DFT results

| Crystal | Case | Functional | Remark | Result |
|---|---|---|---|---|
| amorphous SiO2 surface bearing 4.1 OH groups per nm² | tris(acetylacetonato)iridium adsorbed on a full inhibitor layer of (dimethylamino)trimethylsilane (bound by SiMe3(NMe2) + H* → SiC3H9* + C2H7N; 2.8 per nm²), 1.45 nm² of surface per supercell | transition-state theory on r²SCAN+rVV10 | not checked against measurements; crowded by its periodic images; one patch of a glass that a learned potential made; the slab has a lower form; with estimated vibrations | E_a(molecular desorption, 250 °C) in the Arrhenius rate law 0.74 eV; log₁₀ of the Arrhenius prefactor for desorption of the intact molecule, in s⁻¹, at 250 °C 18.9; lg(k_des/s⁻¹), molecular desorption, T = 150 °C 10.1; lg(k_des/s⁻¹), molecular desorption, T = 250 °C 11.8; lg(k_des/s⁻¹), molecular desorption, T = 350 °C 12.9 |
| a-Si3N4 with an areal density of 4.3 per nm² for NH2 and 4.3 per nm² for NH | C6H6 adsorbed, 1.16 nm² of surface per supercell | transition-state theory on HSE06-D3(BJ)//r²SCAN+rVV10 | not checked against measurements; one patch of a glass that a learned potential made; the slab has a lower form | E_a(molecular desorption, 250 °C) in the Arrhenius rate law 0.52 eV; lg(k_des/s⁻¹), molecular desorption, T = 150 °C 8.8; lg(k_des/s⁻¹), molecular desorption, T = 250 °C 10.0; lg(k_des/s⁻¹), molecular desorption, T = 350 °C 10.8; lg(k_des/s⁻¹), molecular desorption, T = 450 °C 11.3 |